First-principles data

According to a learned potential (on structures that it relaxed and DFT didn't), inverse spinel Zn2SnO4 (Imma) (ion: O, by: vacancy, directions: 3) has an O vacancy migration barrier for 3D diffusion (machine-learning potential) of 1.92 eV.
At the a learned potential (on structures that it relaxed and DFT didn't) level, monoclinic Sn2AgNa3O6 (C2/m, No. 12) (ion: O, by: vacancy, directions: 3) shows an O vacancy migration barrier for 3D diffusion (machine-learning potential) of 2.43 eV.